{"compound": "InK4Np3Se8", "space_group": "R-3m", "method": "r²SCAN+rVV10", "average volume per atom [Å^3/atom]": 29.7}